Simulation summary

F/Rh(111) with 24.1 F atoms nm⁻² adsorbed on the originally clean surface, 0.75 nm² cell by rev-vdW-DF2//r2SCAN+rVV10 (remark: a rebuilt layer, which a real surface needn't reach; r2SCAN+rVV10 missed its lab check on level shifts; r2SCAN+rVV10's magnetism here may be an artefact) -> WF 8.20 eV, modification-induced work function change, ΔΦ 2.75 eV
Pca2₁ Hf<sub>0.5</sub>Zr<sub>0.5</sub>O<sub>2</sub> with 12.5% Ce on the cation sites, (001) film at -2% biaxial strain, one quasi-random Hf14Zr14Ce4O64 cell, lowest unconstrained path found for polarization reversal in 32 formula units by r2SCAN+rVV10 -> V‡ per cation site 33.53 Å³, calculated electronic band gap (at the transition state) 2.5 eV
ordered Hf<sub>0.5</sub>Zr<sub>0.5</sub>O<sub>2</sub> (Pc, #7), (Al<sub>Zr</sub> + W<sub>Hf</sub>) complex, polar orthorhombic phase, Hf and Zr in alternate (001) planes, charge -1, spin 1, about C1 symmetry, nucleus: O with 1 W at 2.03 Å, 1 Hf at 2.12 Å and 1 Zr at 2.16 Å, 2.03 Å from the atom with the most spin by r2SCAN on HSE06 geometries (remark: in a test radical the isotropic part was over 25% off the all-electron value) -> isotropic part of the ¹⁷O hyperfine tensor -2.08 MHz, A<sub>dip</sub>(¹⁷O) (A∥ = A<sub>iso</sub> + 2A_dip) 2.07 MHz
gas-phase protolysis Ti(N(CH3)2)3Cp + HCOOH → Ti(N(CH3)2)3(HCOO) + CpH by transition-state theory with Eckart tunneling on PW6B95-D3(BJ)//ωB97X-D3(BJ) (remark: the same calculation in ωB97M-V missed its lab check on rates; part of the path wasn't followed, so the barrier may be higher) -> log10 k at 100 °C (high-pressure limit, k in cm³ molecule⁻¹ s⁻¹) -25.7, log10 k at 200 °C (high-pressure limit, k in cm³ molecule⁻¹ s⁻¹) -23.6, log10 k at 300 °C (high-pressure limit, k in cm³ molecule⁻¹ s⁻¹) -22.1, log10 k at 400 °C (high-pressure limit, k in cm³ molecule⁻¹ s⁻¹) -21.0
AlN, (C<sub>N</sub> + C<sub>N</sub>) complex, in its lowest form at each charge by DFT-HSE06 (remark: not checked against measurements) -> lowest eigenvalue of the elastic dipole tensor in charge state 0 (positive for lattice expansion) -8.1 eV, intermediate eigenvalue of the elastic dipole tensor in charge state 0 (positive for lattice expansion) 13.1 eV, largest principal value of the elastic dipole tensor in charge state 0 (positive for lattice expansion) 18.0 eV
Si<sub>2</sub>H<sub>6</sub> adsorbed on OH/H<sub>2</sub>O-terminated GaN(0001), 3 OH and 1 H<sub>2</sub>O per 4 top Ga atoms, coverage 0.95 per nm², intact by rev-vdW-DF2//r2SCAN+rVV10 (remark: not checked against measurements; the slab has an unscreened polarization field; the surface is metastable, as it has a lower form) -> E<sub>ad</sub> (negative values indicate attraction to the surface) -0.26 eV
alpha-Al<sub>2</sub>O<sub>3</sub>, Ta<sub>i</sub>, charge 0, spin 1/2, about C1 symmetry, nucleus: O with 3 Al at 1.81 to 1.93 Å and 1 Ta at 2.18 Å, 2.18 Å from the atom with the most spin by DFT-HSE06 (remark: the sign means little, as η is near 1) -> e²qQ/h for ¹⁷O -1.40 MHz, EFG asymmetry (V<sub>xx</sub> − V<sub>yy</sub>)/V<sub>zz</sub> 0.99
amorphous SiO2 with 4.1 OH per nm², band of the Si-O stretch of OH bonded to Si (mixed with the bend of OH bonded to Si; the higher in wavenumber of 2 such; one mode per cell) at the reacting site before the step O-H* + O-Ru(C5H5)* → (O)2Ru* + CpH (earlier: RuCp2 binds at O-H and loses Cp as CpH), 1.5 nm² cell by DFT-PBEsol (remark: one small patch, and a learned potential made the glass) -> mean length of the bonds involved in the stretch 1.602 Å
O vacancy near the interface of SiO<sub>2</sub> on Si<sub>0.75</sub>Ge<sub>0.25</sub>(110) at the in-plane lattice constant of Si, 3.4 Å into the amorphous SiO2 from interface 2, at a site bonded to 2 Si by DFT-HSE06 (remark: one site in one model; the carrier is trapped on other atoms nearby; its rebonding leaves an atom further out short of a bond; this method missed its lab check) -> U_eff (q = +1) -1.21 eV
single F atom on freestanding graphene with a pore formed by removing one C₆ ring and replacing the 6 edge atoms with N by RPBE-D3(0) on r2SCAN+rVV10 geometries (remark: r2SCAN+rVV10 missed the one such barrier measured; partly strain, at r2SCAN+rVV10's lattice constant) -> activation energy for crossing the sheet from the site where it lands 0.59 eV, energy of the membrane-crossing transition state relative to the separated atom and sheet -0.90 eV, saddle-point energy for passage through the sheet, referenced to ½ F<sub>2</sub> 0.07 eV, transition-state energy for passing through, relative to an adatom on the pristine sheet 0.63 eV
Ga<sub>2</sub>O<sub>3</sub> in the amorphous state, O atom (bonded to 3 Ga at 1.81 to 2.05 Å), defect-free, quenched sample 7 by DFT-r2SCAN (remark: such values missed their lab check; a learned potential made the glass) -> ¹⁷O quadrupole coupling constant (C_Q) 4.74 MHz, electric-field-gradient (EFG) asymmetry η 0.85
Ir(111) surface step CH<sub>3</sub>CH(CH<sub>3</sub>)OH(a) → CH<sub>3</sub>C(CH<sub>3</sub>)OH(a) + H(a) (1.9 MeCp/nm² preadsorbed), 1.61 nm² cell by harmonic transition-state theory on RPBE//rev-vdW-DF2 (remark: any barrier to entering the layer is left out; may be too fast, as any rise to the separated fragments isn't counted) -> log10 of the reactive sticking coefficient at 300 °C, neglecting site blocking by the layer -15.1